Computed values

formula, space group, case, functional, remark, formation energy E_f [eV]
Sc4As3Se, Cmmm, "neutral As vacancy (site 2 of 2), 32-atom cell, from the pure elements", HSE06, doubtful: it includes the strain energy of another functional's geometry, 3.80
tetragonal Hf2TaPt9, P4/mmm, "V_Hf^{0}, 24-atom supercell, elemental reference states", PBEsol, -, 3.24
trigonal ZrTiSi, P31m, "V_Zr^{0}, 27-atom supercell, elemental reference states", PBEsol, -, 4.75
Mg2Rh3Si, Cmmm, "neutral Mg vacancy (next to 4 Mg, 8 Rh and 2 Si), 36-atom cell, from the pure elements", PBEsol, -, 3.02
orthorhombic Cd3ZnS2Se2, Amm2, "V_Se^{0}, 32-atom supercell, elemental reference states", LDA, doubtful: it includes the strain energy of another functional's geometry, 2.26
rhombohedral RhPd3Te6, R3, "V_Te^{0} (site 1 of 2), 30-atom supercell, elemental reference states", r2SCAN, doubtful: it includes the strain energy of another functional's geometry, 1.02
rhombohedral LaRh6Se8, R-3, "V_Se^{0} (3-fold site), 30-atom supercell, elemental reference states", MACE-MPA-0 (machine-learned potential), -, 1.72
orthorhombic Rb2Ni3S4, Fmmm, "V_S^{0}, 36-atom supercell, elemental reference states", MACE-MPA-0+D3(BJ) (machine-learned potential), -, 2.46
monoclinic Ti4Nb3, P2_1/m, "V_Nb^{0} (site 1 of 3), 28-site supercell, μ_Nb at the Nb-rich limit", HSE06, doubtful: it includes the strain energy of another functional's geometry, 1.98
tetragonal RuIr2Co, I-4m2, "V_Co^{0}, 32-atom supercell, elemental reference states", MACE-MPA-0 (machine-learned potential), -, 1.86
Y5Sb3, P63/mcm, "neutral Y vacancy (15-fold site), 32-atom cell, Sb-rich", SOGGA11, doubtful: it includes the strain energy of another functional's geometry, 0.40
rhombohedral strontium hafnate, R-3, "V_Sr^{0}, 30-atom supercell, elemental reference states", vdW-DF2, doubtful: it includes the strain energy of another functional's geometry, 9.22
In5P2Sb3, Cm, "neutral Sb-on-In antisite (site 3 of 5), 40-atom cell, from the pure elements", mBEEF, doubtful: it includes the strain energy of another functional's geometry, 1.60
InGa3Al2P6, C222, "neutral Ga interstitial, 24-atom cell, from the pure elements", HSE06, doubtful: it includes the strain energy of another functional's geometry, 4.25
YNbNi2Sn2, R3m, "neutral Sn interstitial, 24-atom cell, from the pure elements", PET-MAD-S 1.6 (machine-learned potential), -, 2.22
Nb2AsP, Pc, "neutral Nb vacancy (next to 4 As and 2 P), 32-atom cell, from the pure elements", PET-MAD-S 1.6 (machine-learned potential), -, 2.68
monoclinic HfTa5C5, C2/m, "V_Ta^{0} (site 1 of 3), 33-atom supercell, elemental reference states", r2SCAN, -, 3.58
tetragonal V3PdCu, I4mm, "v_Pd^{0}, 25-atom supercell, elemental reference states", r2SCAN, -, 2.03
tetragonal Ca2RuRh3Si4, P-4m2, "V_Ca^{0}, 30-atom supercell, elemental reference states", PBEsol, -, 3.76
hexagonal ScRuGa, P-62m, "Ru_Ga^{0} (next to 3 Ru and 6 Sc), 27-atom supercell, elemental reference states", r2SCAN, -, 1.61
VRuFePt, Pmmm, "neutral V vacancy, 32-atom cell, from the pure elements", r2SCAN, doubtful, 2.85
monoclinic MgZn5S5Se, Cm, "V_Zn^{0} (site 1 of 5), 36-atom supercell, elemental reference states", PBEsol, doubtful, 3.80
Al7P4Sb3, R3, "neutral P-on-Sb antisite, 42-atom cell, from the pure elements", LAK, doubtful: it includes the strain energy of another functional's geometry, -1.13
monoclinic La4SbAs2Te, P2/m, "V_La^{0} (next to 3 As, 1 Sb and 2 Te), 32-atom supercell, elemental reference states", r2SCAN, -, 3.94